First-principles data

We ran PBEsol with a finer k-mesh on r²SCAN+rVV10 geometries on a shorted thin-film capacitor of wurtzite-structured Al0.67Sc0.33N(0001) with Ti-terminated TiN(111) as top and bottom electrodes (8 cation planes thick, ordered alloy with zigzag chains of the rarer cation, rock-salt TiN strained to fit the film, abrupt single-domain model, with 1/3 N removed and 1/3 O added for each outermost cation at its top interface, at the bottom electrode) (remark: the same calculation in r2SCAN+rVV10 missed its lab check; the electrode is strained by up to 5.6%; a band edge may be pinned at the Fermi level; includes any change in the interface's bonding) and found that its ΔφBn on switching P from pointing toward the electrode to pointing away from it is -1.08 eV.
When a short-circuited Ir(001)/PbZr0.5Ti0.5O3(001)/Ir(001) capacitor with a tetragonal P4mm film (17 cation monolayers, terminated by (Zr,Ti)O2 planes, ordered alloy, strained fcc Ir fitted to the film, sharp single-domain model) is calculated with PBEsol on r²SCAN+rVV10 geometries (remark: the same calculation in r2SCAN+rVV10 missed its lab check; carriers spilled into the film in r2SCAN+rVV10, so barriers and fields reflect a pinned band edge, not the interface; includes any change in the interface's bonding), the ΔφBn on switching P from pointing toward the electrode to pointing away from it is 1.08 eV.